First-principles data

| compound | case | theory | closest C-Ru approach [Å] | carbon solute charge by Bader partitioning [e] | Voronoi volume of the carbon solute atom [Å³] |
|---|---|---|---|---|---|
| C interstitial solute at the 22° (10 -9 -1 7)/(5 -11 6 7) asymmetric GB in hcp-Ru | position 63 in the MLIP stability order of 101 sites (most stable = 1), coverage of 0.84 solute atoms per nm² | r²SCAN | 1.93 | -0.73 | 10.4 |